{"compound": "amorphous InGaZnO4", "system": "O atom (bonded to 2 In and 2 Zn; 3.78 Å from the defect) at an O vacancy holding one H (charge +1; as H on metal; the missing O was bonded to 1 In, 1 Ga and 1 Zn; nearest metals Ga at 2.0 Å, In at 2.3 Å, Zn at 2.5 Å, Ga at 2.8 Å and Ga at 3.2 Å)", "method": "LAK on r²SCAN geometries", "remark": "such values missed their lab check; a learned potential made the glass", "quadrupole coupling C_Q of ¹⁷O [MHz]": -1.73}